| Crystal | Space group | Case | Functional | Remark | Result |
|---|---|---|---|---|---|
| trigonal ZrSiC2 | P3m1, No. 156 | neutral vacancy on the Zr sublattice (VZr) (site 1 of 4), supercell size: 48 atoms | DFT-PBEsol | - | calculated HOMO-LUMO gap 0.000 eV |
| monoclinic ordered In0.5Ga0.5S | Cm, No. 8 | freestanding sheet, 1-layer | PET-OMat-S+D3(BJ) (machine-learned potential) | - | cleavage energy 0.4 J m⁻² |
| monoclinic InSb5Se4Te5 | Cm, No. 8 | freestanding sheet, 1-layer | DFT (LDA) | doubtful | electron affinity 4.4 eV |
| TiNb2Ga4 | I4/mmm | neutral Ti vacancy, 28-atom cell | r2SCAN+SOC | - | density of states N(E) averaged over approximately EF ± 0.4 eV 0.430 states/eV per atom |
| tetragonal NiTeO | P4/nmm, No. 129 | - | DFT-PBEsol | - | volume 17 Å3/atom |
| monoclinic indium orthotantalate (InTaO4) | C2/m, No. 12 | (001) face, 13.2 Å thick layer | r2SCAN+D3(BJ) | - | surface energy per unit area 1.3 J m⁻² |
| CdP2 | Pna21 | Br substituting for P (site 2 of 2), 1 in 16 | DFT-PBEsol | - | substitution energy 0.3 eV |
| monoclinic BaI2O6 | C2/c, No. 15 | (110) face, 12.3 Å thick layer | vdW-DF-cx | - | IP 6.3 eV |
| tetragonal ZrPt6Sn | P4/mmm, No. 123 | Si-on-Sn substitution (SiSn), sublattice concentration 1/4 | DFT-r2SCAN | - | lattice parameter along the a axis 3.993 Å; lattice parameter c 8.106 Å; avg. dopant–NN distance (12 neighbors) 2.778 Å; per-atom volume change ΔV/V0 -0.920 % |
| TiNb14Al | P4/mmm | neutral Nb vacancy (site 3 of 5), 32-atom cell | DFT-r2SCAN | - | average outward displacement of the defect's nearest neighbors -0.120 Å; largest displacement of a host atom 0.121 Å |
| tetragonal FeCo2Pt | P4mm, No. 99 | neutral C interstitial (C_{i}), 32-atom host supercell, chemical potentials taken from the elemental phases | optPBE-vdW | doubtful: it includes the strain energy of another functional's geometry | formation energy E_f 1.1 eV |
| Cr2Ag2SbS6 | C2/m | (010) surface, 5.4 Å film | DFT-PBEsol | - | IP 5.1 eV |
| monoclinic Na5AuBrCl3 | Cm, No. 8 | - | DFT-HSE06 | - | volume 25 Å3/atom |
| monoclinic RbInP | C2/m, No. 12 | (010) face, 6.2 Å thick layer | DFT-HSE06 | - | calculated VBM–CBM gap 0.6 eV |
| tetragonal ZrTiZnGa | I-4m2, No. 119 | - | DFT-HSE06 | - | calculated VBM–CBM gap 0.0 eV |
| monoclinic Ca6SeTe5 | C2/m, No. 12 | - | DFT-HSE06 | doubtful | electron effective mass 0.35 mₑ |